Calculations on LiCu5Mg3Zn4Al4Se16 in P1 with r2SCAN meta-GGA yield a bulk modulus of 60 GPa.
With GGA-PBEsol, we obtain for PtPd2Mo9 in C2/m a modulus of rigidity of 104 GPa and a Young modulus of 277 GPa.
Calculations on Cr2SnF8 in P-1 with r2SCAN meta-GGA yield a crystallographic density D_x of 4.01 g cm⁻³, an E_hull (compound itself excluded from the hull) of 4 meV/atom and a cohesive energy (E_coh) of 4.48 eV per atom.
Calculations on Zr2GeTe2 in P-3c1 with r²SCAN+D4 yield a net magnetization of 0.0 μB/atom.